Simulation summary

scandium chloride (ScCl3) [R-3, No. 148], two-dimensional structure, 3 ML | PET-MAD-S 1.6+D3(BJ) (machine-learned potential) | cleavage energy: 0.20 J/m^2
PtNiSe2 [R3m], sheet, 2 layers | PBE+D3(BJ) | cleavage energy: 0.87 J/m^2
tantalum tin selenide (TaSnSe4) [P2/m, No. 10], two-dimensional structure, 1L | PBE+D3(BJ) | cleavage energy: 0.44 J/m^2
PbSiAs2 [R3m, No. 160], two-dimensional structure, 3 ML | SevenNet-0+D3(BJ) (machine-learned potential) | cleavage energy: 0.37 J/m^2
TiS2 [P-3m1], sheet, 4 layers | DFT (LDA) | cleavage energy: 0.42 J/m^2
tantalum tungsten sulfide (TaWS4) [Cm, No. 8], two-dimensional structure, 1L | optB88-vdW | cleavage energy: 0.48 J/m^2
HfSnSe4 [P2/m], sheet, 3 layers | r²SCAN+D3(BJ) | cleavage energy: 0.31 J/m^2
ZrTiP2Cl2 [Pm, No. 6], two-dimensional structure, 1L | rVV10 | cleavage energy: 0.35 J/m^2
CdI2-type MgCl2, two-dimensional structure, 1L | PBE+D3(BJ) | cleavage energy: 0.20 J/m^2
VSnS2Se2 [Pm, No. 6], two-dimensional structure, 1L | PBE+D3(BJ) | cleavage energy: 0.43 J/m^2
ordered SnS1.5Se0.5 [Cm, No. 8], two-dimensional structure, 2 ML | PBE+D3(BJ) | cleavage energy: 0.34 J/m^2
hafnium tantalum selenide (HfTaSe4) [C2/m, No. 12], two-dimensional structure, 1L | PBE+D3(BJ) | cleavage energy: 0.54 J/m^2